DFT results

* monoclinic ZrO2 (P21/c), F on O's site next to N on O's site: HSE06 (remark: F_O–N_O(+5) may not be converged) pairing energy for (F_{O}-N_{O})^+5 formed from F_{O}^+1 + N_{O}^+4 (positive if bound) -0.54 eV
* (101) triclinic C14H28CoN2O12 surface (P-1), top layer H (out of 3 H), then H (out of C2H), O (out of C2O), H3O2 (out of H5NO2) and HO, from the bulk band edges: r²SCAN+U+rVV10 electron affinity 3.89 eV
* monoclinic ZnCu2SiTe2S2 (C2), P incorporated on the Si sublattice (PSi), growth conditions giving the lowest defect formation energy: r²SCAN with HSE06 band edges E_form (E_F at midgap) 2.18 eV
* Ruddlesden-Popper SnSr2O4 (I4/mmm), native O interstitial (O_{i}), growth conditions giving the lowest defect formation energy: r²SCAN with HSE06 band edges formation energy at the VBM for charge state +1 0.78 eV, formation energy at the VBM for charge state 0 1.65 eV, formation energy at the VBM for charge state -1 4.39 eV, formation energy at the VBM for charge state -2 6.71 eV
* (100) α-Ta3Ge surface, top layer Ta, then Ta and TaGe: r2SCAN WF 3.77 eV
* LiMg2RuH7 (P63/mmc), self-trapped hole: r2SCAN polaron binding energy 0.97 eV, trap level above the valence band edge 2.42 eV, energy cost of the lattice distortion 1.45 eV, hopping energy barrier E_hop 0.20 eV
* rock-salt TaC (Fm-3m), dilute O incorporated on the C sublattice (OC): r2SCAN (remark: with a chemical potential of -0.36 eV for the replaced atom) solution energy referenced to the solute's elemental chemical potential -2.93 eV
* orthorhombic ZrGeTe4 (Cmc21), Zr vacancy defect (VZr), growth conditions giving the lowest defect formation energy: r²SCAN+rVV10 with HSE06 band edges formation energy at the VBM for charge state +1 2.02 eV, formation energy at the VBM for charge state 0 1.15 eV, formation energy at the VBM for charge state -1 1.95 eV, formation energy at the VBM for charge state -2 2.06 eV, formation energy at the VBM for charge state -3 3.12 eV, formation energy at the VBM for charge state -4 3.98 eV
* (101) tetragonal MnBaSbF surface (P4/nmm), top layer Ba, then MnF: r²SCAN+rVV10 outward displacement of the outermost Ba atoms relative to the slab centre -0.25 Å
* (010) monoclinic In2MgF4 surface (C2/c), top layer 2 In, then 2 F and MgF2: r2SCAN outward displacement of the outermost In atoms relative to the slab centre -0.86 Å
* orthorhombic ZnHg2S3 (Cmc21), small electron polaron: r2SCAN (remark: no self-trapped carrier was found) polaron binding energy 0.00 eV
* BaRuO4 (P21/c), neutral Ba vacancy, Ba-rich: r2SCAN formation energy 8.09 eV
* monoclinic WYN3 (C2/c): r2SCAN average volume per atom 15.2 Å³/atom
* Rb2ZnH4 (Pnma), interstitial Li: r²SCAN with HSE06 band edges zero-phonon line for hole capture in charge state 0 4.17 eV, structural relaxation energy after a defect of charge 0 captures a hole 0.67 eV, luminescence band maximum for radiative capture of a hole by the defect with charge 0 3.50 eV, PL FWHM (300 K, hole capture, initial charge 0) 0.55 eV
* Nb9PdAs7 (P-6), (10-10) surface, ending in Nb over Pd and NbAs and, on the other side, ending in As over NbAs: r2SCAN mean surface energy γ 1.74 J/m^2, mean surface stress (f_xx + f_yy)/2 (tension positive) 0.1 N/m
* alpha-quartz SiO2, Hf incorporated on the Si sublattice paired with a Cu interstitial (Hf_{Si}–Cu_{i}): HSE06 (remark: shallow levels aren't counted) highest thermodynamically stable charge state 2 e
* trigonal AlAsO4 (P3121), Si incorporated on the As sublattice (SiAs): r²SCAN with HSE06 band edges (remark: further charges may be stable) number of unpaired electrons in the 0 charge state 1, number of unpaired electrons in the -1 charge state 0.00
* (100) L21 AlCrCo2 surface, top layer 2 Co, then CrAl: r2SCAN WF 4.36 eV
* V3PN (Cmcm), (130) surface, ending in P over V: r2SCAN WF 4.08 eV
* (001) monoclinic Pd4TiZr2As4 surface (Pm), top layer Zr, then As and Pd: r2SCAN WF 3.65 eV
* tetragonal AlHg2CuSe4 (I-4), small electron polaron: r²SCAN+rVV10 (remark: no self-trapped carrier was found) polaron binding energy 0.00 eV
* triclinic Ti2HfCaO7 (P-1), Ti vacancy defect (VTi), Wyckoff 2i, x = 0.08, y = 0.48, z = 0.25, growth conditions giving the defect its lowest formation energy: r²SCAN with HSE06 band edges E_form (E_F at midgap) 3.07 eV
* CsCdP3O9 (Pnma), Cs on Cd's site: r²SCAN with HSE06 band edges (remark: further charges may be stable) acceptor ionization energy (−1/0) 1.85 eV, trap depth E_c − E_t (−1/0) 4.57 eV
* Co2Sn3Te3 (R-3), (11-20) surface, ending in half a plane of Te over 2 Sn, from the bulk band edges: r2SCAN electron affinity 4.14 eV